Calculated properties

| crystal | system | theory | remark | energy relative to the rutile phase [meV per formula unit] |
|---|---|---|---|---|
| anatase TiO2 with 1 P for Ti and 1 N for O in 16 formula units | lowest arrangement found, stress-free | HSE06 on r²SCAN+rVV10 geometries | the same calculation in r2SCAN+rVV10 missed its lab check; the rutile cell is partly reconstructed; the rutile cell can't hold a distortion that may lower it; these methods wrongly put other TiO2 phases below rutile | -89.8 |
| anatase TiO2 with 1 Zn for Ti and 2 interstitial H in 16 formula units | lowest arrangement found, stress-free | HSE06 on r²SCAN+rVV10 geometries | the same calculation in r2SCAN+rVV10 missed its lab check; the rutile cell can't hold a distortion that may lower it; these methods wrongly put other TiO2 phases below rutile | -56.3 |